Calculations on V$_4$GaSnC$_2$ (P-6m2) with HSE12 yield a volume of 12.2 Å³ per atom.

With HSE, we obtain for bct Si (I4/mmm) (at 6 GPa) a lattice constant a of 6.503 Å, a lattice constant c of 3.776 Å, a density of 2.337 g/cm³, a mean distance to the nearest neighbour of 2.293 Å, a shortest distance from Si to its first shell of neighbours of 2.293 Å and a longest distance from Si to its first shell of neighbours of 2.331 Å. Experimentally, Si (α) at ambient pressure has a density of 2.33 g/cm³ (298 K).

With DFT-LDA, we obtain for Tl2ICl (Amm2) (remark: without LO-TO splitting) a top optical phonon of 113 cm⁻¹.

Calculations on Ta2NbWGe2Si6 (I4mm) with r²SCAN (remark: doubtful) yield an energy of mixing from TaWGeSi3 and TaNbGeSi3 in the P4mm structure of -2.094 meV/atom.